Within DFT-PBE, the (110) facet of NaCl-type HfC (t_film = 6.6 Å) is found to have a N(E) within ~0.2 eV of EF of 0.240 states/eV per atom. In the lab, PdCo (phase not stated) shows an ordered moment of 1.97 μB (for Co, neutron diffraction). Within vdW-DF2, trigonal PdCo in P3̄m1 is found to have a N(E) within ~0.2 eV of EF of 0.780 states/eV per atom, a Fermi-surface average of vF of 3.976 10⁵ m/s, a spin polarisation near the Fermi level of -58.35 % and a maximum atom-resolved spin moment of 1.764 μ_B. Within DFT-PBE, the (110) facet of orthorhombic Ni₂CoFe in Pmmm (t_film = 4.0 Å) is found to have a N(E) within ~0.2 eV of EF of 1.010 states/eV per atom, a spin polarisation near the Fermi level of -61.63 % and a maximum atom-resolved spin moment of 2.737 μ_B. A (010)-oriented film of SnCa₂Ge (approximately 9 Å thick, indexed in the ordered unit cell, with Ba on the outermost Ca sites) was studied in optB88-vdW, where its N(E) within ~0.2 eV of EF equals 0.642 states/eV per atom.